zinc-blende gallium monophosphide, germanium in an interstitial position, in the lowest form on its migration path
functional: DD-r2SCAN
remark: a rival form or path lies close; not checked against measurements
defect relaxation volume for q = 0: 26.3 Å³

monoclinic HfO2 (space group P21/c), Ta on Hf's site next to Y on Hf's site, in its lowest form at each charge
functional: DD-r2SCAN
remark: not checked against measurements
V_rel (q = +1, E_F = VBM): 3.0 Å³
relaxation volume (charge state +1, electron reservoir at the CBM): 4.2 Å³

theta-aluminum(III) oxide, defect pair of carbon on the oxygen site and an oxygen vacancy, in the lowest form on its migration path
functional: HSE06
remark: a rival form or path lies close; not checked against measurements
V_rel (q = -2, E_F = VBM): 8.7 Å³
relaxation volume (charge state -2, electron reservoir at the CBM): -5.8 Å³

zinc-blende GaAs (space group F-43m), Si on As's site next to a vacancy of Ga, in its lowest form at each charge
functional: HSE06
remark: the pair may not be bound
V_rel (q = -3, E_F = VBM): -13.0 Å³
relaxation volume (charge state -3, electron reservoir at the CBM): -69.3 Å³
slope of defect formation energy vs. (001) biaxial tensile strain, charge state -3, Fermi level at VBM: 67 meV/%
minimum ∂E_form/∂ε over orientations, uniaxial tension along [110] with lateral relaxation, charge state -3, Fermi level at E_v: 13 meV/%
maximum strain derivative of the defect formation energy over orientations, uniaxial tension along [110], charge state -3, Fermi level at the VBM: 53 meV/%

α-quartz SiO2 (space group P3221), S on O's site next to Zr on Si's site, in its lowest form at each charge
functional: HSE06
remark: depends on the cell's size; not checked against measurements
V_rel (q = +2, E_F = VBM): 12.5 Å³
relaxation volume (charge state +2, electron reservoir at the CBM): 46.2 Å³
slope of defect formation energy vs. (001) biaxial tensile strain, charge state +2, Fermi level at VBM: -94 meV/%
minimum ∂E_form/∂ε over orientations, uniaxial tension along [100] with lateral relaxation, charge state +2, Fermi level at E_v: -162 meV/%
maximum strain derivative of the defect formation energy over orientations, uniaxial tension along [100], charge state +2, Fermi level at the VBM: 37 meV/%